Calculated properties

With DFT-PBEsol, we obtain for ScInZr2N4 (space group Cmmm) a lowest zone-center optical phonon frequency (negative if imaginary) of 130.3 cm-1, an e-ph coupling constant of 0.514 and an electron mean free path at 300 K of 6.414 nm.
Calculations on ScHfTaO6 (space group P42nm) with DFT-PBEsol yield a lowest zone-center optical phonon frequency (negative if imaginary) of 61.20 cm-1, a mean electronic dielectric constant ε∞ of 5.138, a static refractive index n(0) averaged over directions of 2.267 and a double refraction (ne − no) of 0.129.